When the AlxGa1−xN (x = 0.6875)/AlxGa1−xN (x = 0.9375) heterojunction, pseudomorphic on GaN(0001) is calculated with HSE06+SOC, the conduction-band edge of Al0.9375Ga0.0625N above that of Al0.6875Ga0.3125N is 0.404 eV, the calculated Eg(Al0.6875Ga0.3125N) is 4.447 eV and the calculated Eg(Al0.9375Ga0.0625N) is 4.930 eV.
When the AlAs1−xPx (x = 0.3125)/InxGa1−xP (x = 0.3125) heterojunction, pseudomorphic on Al0.1875Ga0.8125As(001) is calculated with HSE06+SOC, the conduction-band edge of In0.3125Ga0.6875P above that of AlAs0.6875P0.3125 is 0.272 eV, the valence-band edge of AlAs0.6875P0.3125 above that of In0.3125Ga0.6875P is -0.244 eV, the calculated Eg(AlAs0.6875P0.3125) is 1.925 eV and the calculated Eg(In0.3125Ga0.6875P) is 1.953 eV.
We ran a dielectric-dependent hybrid+SOC on PbHf0.5Ti0.5O3/CaZr0.75Hf0.25O3 on PbHf0.5Ti0.5O3(001) (remark: this method failed a lab check: barrier for electrons) and found that its conduction-band edge of CaZr0.75Hf0.25O3 above that of PbHf0.5Ti0.5O3 is 1.654 eV.
When the In0.75Al0.25As0.875Sb0.125/AlxGa1−xSb (x = 0.125) heterojunction, pseudomorphic on GaSb(001) is calculated with HSE06+SOC, the conduction-band edge of Al0.125Ga0.875Sb above that of In0.75Al0.25As0.875Sb0.125 is 0.678 eV, the valence-band edge of In0.75Al0.25As0.875Sb0.125 above that of Al0.125Ga0.875Sb is -0.479 eV, the calculated Eg(In0.75Al0.25As0.875Sb0.125) is 0.517 eV and the calculated Eg(Al0.125Ga0.875Sb) is 0.716 eV.
We ran HSE06+SOC on the AlxGa1−xAs (x = 0.6875)/In0.4375Ga0.5625As0.4375P0.5625 heterojunction, pseudomorphic on GaAs(110) and found that its conduction-band edge of In0.4375Ga0.5625As0.4375P0.5625 above that of Al0.6875Ga0.3125As is -0.268 eV, its valence-band edge of Al0.6875Ga0.3125As above that of In0.4375Ga0.5625As0.4375P0.5625 is -0.228 eV, its calculated Eg(Al0.6875Ga0.3125As) is 1.950 eV and its calculated Eg(In0.4375Ga0.5625As0.4375P0.5625) is 1.453 eV.
When the NaTaO3/YScO3 heterojunction, pseudomorphic on AgTaO3(001) is calculated with a dielectric-dependent hybrid+SOC (remark: this method failed a lab check: barrier for electrons), the conduction-band edge of YScO3 above that of NaTaO3 is 2.679 eV.
When the CaZrxSn1−xO3 (x = 0.75)/KTaxNb1−xO3 (x = 0.25) heterojunction, pseudomorphic on SrTiO3(001) is calculated with a dielectric-dependent hybrid+SOC (remark: this method failed a lab check: barrier for electrons), the conduction-band edge of KTa0.25Nb0.75O3 above that of CaZr0.75Sn0.25O3 is -3.199 eV.
When Al0.4375Ga0.5625As0.25Sb0.75/InP0.875Sb0.125 on InP(001) is calculated with HSE06+SOC, the conduction-band edge of InP0.875Sb0.125 above that of Al0.4375Ga0.5625As0.25Sb0.75 is -0.803 eV, the valence-band edge of Al0.4375Ga0.5625As0.25Sb0.75 above that of InP0.875Sb0.125 is 0.573 eV, the calculated Eg(Al0.4375Ga0.5625As0.25Sb0.75) is 1.155 eV and the calculated Eg(InP0.875Sb0.125) is 0.925 eV.
When the ZnSe/ZnS1−xSex (x = 0.6875) heterojunction, pseudomorphic on GaAs(001) is calculated with HSE06+SOC, the conduction-band edge of ZnS0.3125Se0.6875 above that of ZnSe is 0.034 eV, the valence-band edge of ZnSe above that of ZnS0.3125Se0.6875 is 0.103 eV, the calculated Eg(ZnSe) is 2.318 eV and the calculated Eg(ZnS0.3125Se0.6875) is 2.455 eV.
When the Al0.9375Ga0.0625P0.25Sb0.75/Hg0.3125Zn0.3125Mg0.375Se heterojunction, pseudomorphic on InP(110) is calculated with HSE06+SOC (remark: this method failed a lab check: barrier for electrons), the conduction-band edge of Hg0.3125Zn0.3125Mg0.375Se above that of Al0.9375Ga0.0625P0.25Sb0.75 is -0.579 eV.
When β-AlIn0.5Ga0.5O3/β-Al1.25Ga0.75O3 on β-Al0.25Ga1.75O3(−201) is calculated with a dielectric-dependent hybrid+SOC, the conduction-band edge of β-Al1.25Ga0.75O3 above that of β-AlIn0.5Ga0.5O3 is 0.772 eV, the calculated Eg(β-AlIn0.5Ga0.5O3) is 5.113 eV and the calculated Eg(β-Al1.25Ga0.75O3) is 6.442 eV.
We ran HSE06+SOC on the In0.5625Al0.3125Ga0.125Sb/InxAl1−xSb (x = 0.6875) heterojunction, pseudomorphic on In0.5625Ga0.4375Sb(001) and found that its conduction-band edge of In0.6875Al0.3125Sb above that of In0.5625Al0.3125Ga0.125Sb is 0.039 eV, its valence-band edge of In0.5625Al0.3125Ga0.125Sb above that of In0.6875Al0.3125Sb is -0.038 eV, its calculated Eg(In0.5625Al0.3125Ga0.125Sb) is 0.661 eV and its calculated Eg(In0.6875Al0.3125Sb) is 0.662 eV.
When the AlxGa1−xSb (x = 0.75)/AlSb heterojunction, pseudomorphic on GaSb(001) is calculated with HSE06+SOC, the conduction-band edge of AlSb above that of Al0.75Ga0.25Sb is -0.012 eV, the valence-band edge of Al0.75Ga0.25Sb above that of AlSb is 0.118 eV, the calculated Eg(Al0.75Ga0.25Sb) is 1.350 eV and the calculated Eg(AlSb) is 1.456 eV.
We ran HSE06+SOC on the InxAl1−xP (x = 0.0625)/AlAs1−xPx (x = 0.75) heterojunction, pseudomorphic on In0.25Al0.75P(001) and found that its conduction-band edge of AlAs0.25P0.75 above that of In0.0625Al0.9375P is 0.027 eV, its valence-band edge of In0.0625Al0.9375P above that of AlAs0.25P0.75 is -0.088 eV, its calculated Eg(In0.0625Al0.9375P) is 2.082 eV and its calculated Eg(AlAs0.25P0.75) is 2.021 eV.
When the CdS1−xSex (x = 0.8125)/MgS0.0625Se0.4375Te0.5 heterojunction, pseudomorphic on ZnTe(001) is calculated with HSE06+SOC, the conduction-band edge of MgS0.0625Se0.4375Te0.5 above that of CdS0.1875Se0.8125 is 1.475 eV, the valence-band edge of CdS0.1875Se0.8125 above that of MgS0.0625Se0.4375Te0.5 is -0.095 eV, the calculated Eg(CdS0.1875Se0.8125) is 1.474 eV and the calculated Eg(MgS0.0625Se0.4375Te0.5) is 2.854 eV.
When the KTaO3/Ba0.5Ca0.5Hf0.5Ti0.5O3 heterojunction, pseudomorphic on Ba0.5Ca0.5Hf0.5Ti0.5O3(001) is calculated with a dielectric-dependent hybrid+SOC (remark: this method failed a lab check: barrier for electrons), the conduction-band edge of Ba0.5Ca0.5Hf0.5Ti0.5O3 above that of KTaO3 is 0.750 eV.
When the Ge/ZnSe1−xTex (x = 0.3125) heterojunction, pseudomorphic on GaAs(110) is calculated with HSE06+SOC (remark: this method failed a lab check: barrier for electrons), the conduction-band edge of ZnSe0.6875Te0.3125 above that of Ge is 0.241 eV.
We ran HSE06+SOC on the Ge/Al0.9375Ga0.0625As0.9375Sb0.0625 heterojunction, pseudomorphic on Ge(110) (remark: this method failed a lab check: barrier for electrons) and found that its conduction-band edge of Al0.9375Ga0.0625As0.9375Sb0.0625 above that of Ge is -0.002 eV.
When the In0.75Al0.25As0.375P0.625/InxAl1−xP (x = 0.875) heterojunction, pseudomorphic on InP(001) is calculated with HSE06+SOC, the conduction-band edge of In0.875Al0.125P above that of In0.75Al0.25As0.375P0.625 is 0.012 eV, the valence-band edge of In0.75Al0.25As0.375P0.625 above that of In0.875Al0.125P is 0.119 eV, the calculated Eg(In0.75Al0.25As0.375P0.625) is 1.443 eV and the calculated Eg(In0.875Al0.125P) is 1.573 eV.
We ran HSE06+SOC on the AlxGa1−xP (x = 0.8125)/AlAs1−xPx (x = 0.8125) heterojunction, pseudomorphic on GaP(001) and found that its conduction-band edge of AlAs0.1875P0.8125 above that of Al0.8125Ga0.1875P is -0.118 eV, its valence-band edge of Al0.8125Ga0.1875P above that of AlAs0.1875P0.8125 is -0.061 eV, its calculated Eg(Al0.8125Ga0.1875P) is 2.208 eV and its calculated Eg(AlAs0.1875P0.8125) is 2.029 eV.
When the GaAs1−xPx (x = 0.5625)/In0.625Al0.375As0.125P0.875 heterojunction, pseudomorphic on GaAs(001) is calculated with HSE06+SOC, the conduction-band edge of In0.625Al0.375As0.125P0.875 above that of GaAs0.4375P0.5625 is 0.005 eV, the valence-band edge of GaAs0.4375P0.5625 above that of In0.625Al0.375As0.125P0.875 is 0.361 eV, the calculated Eg(GaAs0.4375P0.5625) is 1.711 eV and the calculated Eg(In0.625Al0.375As0.125P0.875) is 2.076 eV.
We ran HSE06+SOC on the InxAl1−xP (x = 0.1875)/AlAs1−xPx (x = 0.0625) heterojunction, pseudomorphic on GaAs(001) and found that its conduction-band edge of AlAs0.9375P0.0625 above that of In0.1875Al0.8125P is 0.227 eV, its valence-band edge of In0.1875Al0.8125P above that of AlAs0.9375P0.0625 is -0.279 eV, its calculated Eg(In0.1875Al0.8125P) is 2.039 eV and its calculated Eg(AlAs0.9375P0.0625) is 1.987 eV.
We ran HSE06+SOC on the AlAs1−xPx (x = 0.6875)/AlP heterojunction, pseudomorphic on GaAs(001) and found that its conduction-band edge of AlP above that of AlAs0.3125P0.6875 is -0.125 eV, its valence-band edge of AlAs0.3125P0.6875 above that of AlP is 0.131 eV, its calculated Eg(AlAs0.3125P0.6875) is 1.880 eV and its calculated Eg(AlP) is 1.886 eV.
We ran HSE06+SOC on In0.5Ga0.5As0.5625Sb0.4375/InAs on GaSb(001) and found that its conduction-band edge of InAs above that of In0.5Ga0.5As0.5625Sb0.4375 is -0.316 eV, its valence-band edge of In0.5Ga0.5As0.5625Sb0.4375 above that of InAs is 0.338 eV, its calculated Eg(In0.5Ga0.5As0.5625Sb0.4375) is 0.241 eV and its calculated Eg(InAs) is 0.263 eV.